Relaxed structures from a DFT study of SiH3 adsorbed on Ru(0001) precovered with 6.9 Cl per nm²

They can include metastable forms and reference structures, such as a clean host or a free molecule. Learned potentials proposed many of the starting structures, and made any amorphous part.

A slab (Cl7H3Ru64Si), relaxed in rev-vdW-DF2 with the first 32 atoms held:
75
Lattice="10.8425 0 0 -5.4212 9.3898 0 0 0 22.5" pbc="T T F"
Ru 0 1.565 6
Ru 2.711 1.565 6
Ru 5.421 1.565 6
Ru 8.132 1.565 6
Ru -1.355 3.912 6
Ru 1.355 3.912 6
Ru 4.066 3.912 6
Ru 6.777 3.912 6
Ru -2.711 6.26 6
Ru 0 6.26 6
Ru 2.711 6.26 6
Ru 5.421 6.26 6
Ru -4.066 8.607 6
Ru -1.355 8.607 6
Ru 1.355 8.607 6
Ru 4.066 8.607 6
Ru 1.355 0.783 8.138
Ru 4.066 0.783 8.138
Ru 6.777 0.783 8.138
Ru 9.487 0.783 8.138
Ru 0 3.13 8.138
Ru 2.711 3.13 8.138
Ru 5.421 3.13 8.138
Ru 8.132 3.13 8.138
Ru -1.355 5.477 8.138
Ru 1.355 5.477 8.138
Ru 4.066 5.477 8.138
Ru 6.777 5.477 8.138
Ru -2.711 7.825 8.138
Ru 0 7.825 8.138
Ru 2.711 7.825 8.138
Ru 5.421 7.825 8.138
Ru 0.007 1.557 10.27
Ru 2.716 1.553 10.281
Ru 5.41 1.562 10.274
Ru 8.142 1.565 10.257
Ru -1.349 3.901 10.272
Ru 1.355 3.905 10.283
Ru 4.069 3.898 10.275
Ru 6.779 3.909 10.264
Ru -2.708 6.25 10.264
Ru 0.004 6.258 10.265
Ru 2.722 6.257 10.262
Ru 5.426 6.273 10.279
Ru -4.08 8.614 10.276
Ru -1.338 8.62 10.289
Ru 1.36 8.606 10.251
Ru 4.079 8.595 10.254
Ru 1.354 0.795 12.325
Ru 6.738 0.77 12.287
Ru 9.475 0.824 12.344
Ru 2.722 3.123 12.337
Ru 5.447 3.148 12.317
Ru 8.113 3.135 12.319
Ru -1.337 5.486 12.306
Ru 1.378 5.476 12.325
Ru 4.042 5.459 12.313
Ru 6.778 5.452 12.323
Ru -2.73 7.814 12.29
Ru 0.009 7.775 12.328
Ru 2.656 7.795 12.346
Ru 4.074 0.793 12.425
Ru -0.031 3.122 12.361
Ru 5.48 7.793 12.46
H 9.202 0.948 14.04
H 2.411 7.852 14.038
Si 3.989 8.623 14.116
Cl 2.504 1.289 14.345
Cl 6.77 3.757 14.299
Cl 2.828 4.828 14.305
Cl -3.957 7.259 14.344
Cl 5.72 0.498 14.419
Cl -0.571 6.506 14.363
Cl -0.262 3.19 14.673
H 4.144 8.524 15.594

A slab (Cl7H3Ru64Si), relaxed in rev-vdW-DF2 with the first 32 atoms held:
75
Lattice="10.8425 0 0 -5.4212 9.3898 0 0 0 22.5" pbc="T T F"
Ru 0 1.565 6
Ru 2.711 1.565 6
Ru 5.421 1.565 6
Ru 8.132 1.565 6
Ru -1.355 3.912 6
Ru 1.355 3.912 6
Ru 4.066 3.912 6
Ru 6.777 3.912 6
Ru -2.711 6.26 6
Ru 0 6.26 6
Ru 2.711 6.26 6
Ru 5.421 6.26 6
Ru -4.066 8.607 6
Ru -1.355 8.607 6
Ru 1.355 8.607 6
Ru 4.066 8.607 6
Ru 1.355 0.783 8.138
Ru 4.066 0.783 8.138
Ru 6.777 0.783 8.138
Ru 9.487 0.783 8.138
Ru 0 3.13 8.138
Ru 2.711 3.13 8.138
Ru 5.421 3.13 8.138
Ru 8.132 3.13 8.138
Ru -1.355 5.477 8.138
Ru 1.355 5.477 8.138
Ru 4.066 5.477 8.138
Ru 6.777 5.477 8.138
Ru -2.711 7.825 8.138
Ru 0 7.825 8.138
Ru 2.711 7.825 8.138
Ru 5.421 7.825 8.138
Ru -0.006 1.563 10.261
Ru 2.713 1.565 10.268
Ru 5.426 1.557 10.263
Ru 8.135 1.578 10.277
Ru -1.36 3.903 10.255
Ru 1.359 3.913 10.251
Ru 4.058 3.92 10.286
Ru 6.799 3.918 10.275
Ru -2.711 6.252 10.27
Ru 0 6.257 10.258
Ru 2.726 6.255 10.271
Ru 5.423 6.251 10.283
Ru -4.055 8.6 10.281
Ru -1.355 8.596 10.271
Ru 1.36 8.605 10.264
Ru 4.071 8.594 10.276
Ru 1.329 0.779 12.32
Ru 4.053 0.791 12.309
Ru 6.777 0.756 12.324
Ru 9.514 0.766 12.31
Ru 0.059 3.1 12.344
Ru 2.706 3.083 12.336
Ru 5.447 3.119 12.29
Ru -1.341 5.521 12.347
Ru 1.4 5.464 12.288
Ru 6.782 5.491 12.323
Ru 0.021 7.832 12.317
Ru 2.689 7.838 12.315
Ru 5.419 7.817 12.341
Ru 4.056 5.486 12.412
Ru -2.673 7.816 12.361
Ru 8.072 3.095 12.464
H 0.309 3.145 14.034
H -1.099 5.636 14.049
Si -1.269 3.921 14.114
Cl 10.723 0.151 14.309
Cl 5.619 6.026 14.33
Cl 1.372 8.478 14.293
Cl 3.301 1.817 14.366
Cl 6.664 2.611 14.356
Cl 2.395 5.197 14.43
Cl -2.448 7.884 14.673
H -1.423 3.812 15.591

A slab (Cl7H3Ru64Si), relaxed in rev-vdW-DF2 with the first 32 atoms held:
75
Lattice="10.8425 0 0 -5.4212 9.3898 0 0 0 22.5" pbc="T T F"
Ru 0 1.565 6
Ru 2.711 1.565 6
Ru 5.421 1.565 6
Ru 8.132 1.565 6
Ru -1.355 3.912 6
Ru 1.355 3.912 6
Ru 4.066 3.912 6
Ru 6.777 3.912 6
Ru -2.711 6.26 6
Ru 0 6.26 6
Ru 2.711 6.26 6
Ru 5.421 6.26 6
Ru -4.066 8.607 6
Ru -1.355 8.607 6
Ru 1.355 8.607 6
Ru 4.066 8.607 6
Ru 1.355 0.783 8.138
Ru 4.066 0.783 8.138
Ru 6.777 0.783 8.138
Ru 9.487 0.783 8.138
Ru 0 3.13 8.138
Ru 2.711 3.13 8.138
Ru 5.421 3.13 8.138
Ru 8.132 3.13 8.138
Ru -1.355 5.477 8.138
Ru 1.355 5.477 8.138
Ru 4.066 5.477 8.138
Ru 6.777 5.477 8.138
Ru -2.711 7.825 8.138
Ru 0 7.825 8.138
Ru 2.711 7.825 8.138
Ru 5.421 7.825 8.138
Ru 0.002 1.561 10.226
Ru 2.714 1.565 10.267
Ru 5.424 1.553 10.264
Ru 8.137 1.565 10.265
Ru -1.339 3.906 10.285
Ru 1.349 3.906 10.287
Ru 4.058 3.917 10.27
Ru 6.791 3.916 10.268
Ru -2.709 6.265 10.252
Ru 0.005 6.271 10.261
Ru 2.715 6.264 10.254
Ru 5.424 6.272 10.277
Ru -4.06 8.594 10.276
Ru -1.338 8.596 10.273
Ru 1.345 8.597 10.27
Ru 4.065 8.592 10.274
Ru 1.336 0.801 12.293
Ru 4.04 0.804 12.319
Ru 6.807 0.806 12.315
Ru 9.508 0.801 12.292
Ru 2.732 3.091 12.335
Ru 5.424 3.145 12.283
Ru 8.115 3.09 12.334
Ru 4.082 5.465 12.315
Ru 6.762 5.463 12.31
Ru -2.729 7.822 12.311
Ru 2.727 7.824 12.311
Ru -1.391 5.5 12.352
Ru 1.392 5.5 12.355
Ru 5.425 7.842 12.429
Ru 0.004 7.859 12.364
Ru 0.003 3.128 12.46
H -1.563 5.653 14.048
Si -0.004 4.822 14.15
H 1.552 5.649 14.054
Cl 0.006 1.547 14.286
Cl 5.42 4.787 14.269
Cl 3.457 1.992 14.381
Cl 7.382 1.995 14.38
Cl -3.74 7.876 14.435
Cl 3.747 7.882 14.431
Cl -0.003 8.209 14.665
H -0.007 4.656 15.627

A slab (Cl7H3Ru64Si), relaxed in rev-vdW-DF2 with the first 32 atoms held:
75
Lattice="10.8425 0 0 -5.4212 9.3898 0 0 0 22.5" pbc="T T F"
Ru 0 1.565 6
Ru 2.711 1.565 6
Ru 5.421 1.565 6
Ru 8.132 1.565 6
Ru -1.355 3.912 6
Ru 1.355 3.912 6
Ru 4.066 3.912 6
Ru 6.777 3.912 6
Ru -2.711 6.26 6
Ru 0 6.26 6
Ru 2.711 6.26 6
Ru 5.421 6.26 6
Ru -4.066 8.607 6
Ru -1.355 8.607 6
Ru 1.355 8.607 6
Ru 4.066 8.607 6
Ru 1.355 0.783 8.138
Ru 4.066 0.783 8.138
Ru 6.777 0.783 8.138
Ru 9.487 0.783 8.138
Ru 0 3.13 8.138
Ru 2.711 3.13 8.138
Ru 5.421 3.13 8.138
Ru 8.132 3.13 8.138
Ru -1.355 5.477 8.138
Ru 1.355 5.477 8.138
Ru 4.066 5.477 8.138
Ru 6.777 5.477 8.138
Ru -2.711 7.825 8.138
Ru 0 7.825 8.138
Ru 2.711 7.825 8.138
Ru 5.421 7.825 8.138
Ru -0.006 1.563 10.261
Ru 2.713 1.565 10.268
Ru 5.426 1.556 10.263
Ru 8.134 1.577 10.276
Ru -1.36 3.903 10.255
Ru 1.359 3.913 10.251
Ru 4.058 3.921 10.287
Ru 6.798 3.919 10.275
Ru -2.711 6.252 10.27
Ru 0 6.257 10.257
Ru 2.726 6.255 10.271
Ru 5.423 6.251 10.283
Ru -4.055 8.6 10.281
Ru -1.355 8.596 10.271
Ru 1.36 8.605 10.264
Ru 4.07 8.594 10.276
Ru 1.33 0.779 12.32
Ru 4.052 0.791 12.309
Ru 6.776 0.757 12.325
Ru 9.513 0.766 12.31
Ru 0.059 3.1 12.345
Ru 2.706 3.083 12.336
Ru 5.447 3.118 12.289
Ru -1.341 5.521 12.346
Ru 1.4 5.464 12.287
Ru 6.781 5.491 12.323
Ru 0.022 7.832 12.317
Ru 2.689 7.838 12.315
Ru 5.418 7.818 12.341
Ru 4.057 5.486 12.414
Ru -2.673 7.816 12.361
Ru 8.071 3.095 12.464
H 0.305 3.146 14.036
H -1.097 5.636 14.049
Si -1.271 3.921 14.113
Cl 10.719 0.143 14.308
Cl 5.619 6.012 14.334
Cl 1.371 8.469 14.295
Cl 3.294 1.812 14.366
Cl 6.664 2.595 14.351
Cl 2.396 5.193 14.428
Cl -2.452 7.882 14.674
H -1.434 3.812 15.588

A slab (Cl7H3Ru64Si), relaxed in rev-vdW-DF2 with the first 32 atoms held:
75
Lattice="10.8425 0 0 -5.4212 9.3898 0 0 0 22.5" pbc="T T F"
Ru 0 1.565 6
Ru 2.711 1.565 6
Ru 5.421 1.565 6
Ru 8.132 1.565 6
Ru -1.355 3.912 6
Ru 1.355 3.912 6
Ru 4.066 3.912 6
Ru 6.777 3.912 6
Ru -2.711 6.26 6
Ru 0 6.26 6
Ru 2.711 6.26 6
Ru 5.421 6.26 6
Ru -4.066 8.607 6
Ru -1.355 8.607 6
Ru 1.355 8.607 6
Ru 4.066 8.607 6
Ru 1.355 0.783 8.138
Ru 4.066 0.783 8.138
Ru 6.777 0.783 8.138
Ru 9.487 0.783 8.138
Ru 0 3.13 8.138
Ru 2.711 3.13 8.138
Ru 5.421 3.13 8.138
Ru 8.132 3.13 8.138
Ru -1.355 5.477 8.138
Ru 1.355 5.477 8.138
Ru 4.066 5.477 8.138
Ru 6.777 5.477 8.138
Ru -2.711 7.825 8.138
Ru 0 7.825 8.138
Ru 2.711 7.825 8.138
Ru 5.421 7.825 8.138
Ru -0.006 1.564 10.261
Ru 2.713 1.565 10.268
Ru 5.426 1.557 10.263
Ru 8.134 1.578 10.276
Ru -1.36 3.903 10.255
Ru 1.359 3.913 10.251
Ru 4.058 3.921 10.287
Ru 6.799 3.919 10.275
Ru -2.711 6.253 10.27
Ru 0 6.257 10.257
Ru 2.726 6.255 10.271
Ru 5.422 6.251 10.283
Ru -4.055 8.6 10.28
Ru -1.355 8.597 10.271
Ru 1.36 8.605 10.264
Ru 4.07 8.594 10.275
Ru 1.329 0.779 12.32
Ru 4.052 0.792 12.309
Ru 6.777 0.758 12.325
Ru 9.513 0.766 12.31
Ru 0.059 3.1 12.345
Ru 2.706 3.084 12.336
Ru 5.447 3.119 12.289
Ru -1.34 5.522 12.347
Ru 1.4 5.464 12.287
Ru 6.781 5.492 12.323
Ru 0.021 7.833 12.317
Ru 2.689 7.839 12.316
Ru 5.418 7.82 12.339
Ru 4.056 5.487 12.416
Ru -2.673 7.817 12.361
Ru 8.072 3.095 12.463
H 0.306 3.143 14.035
H -1.097 5.64 14.048
Si -1.27 3.924 14.113
Cl 10.721 0.144 14.307
Cl 5.617 6.01 14.334
Cl 1.371 8.47 14.295
Cl 3.3 1.816 14.366
Cl 6.665 2.599 14.351
Cl 2.394 5.195 14.428
Cl -2.454 7.884 14.674
H -1.426 3.817 15.59
